Computed values

According to DFT (PBEsol), Ag4Zn2Si2S7O (P1) has an energy of mixing ΔE_mix (reference states: Ag2ZnSiO4 and Ag2ZnSiS4, both in space group Pc) of 14.69 meV per atom.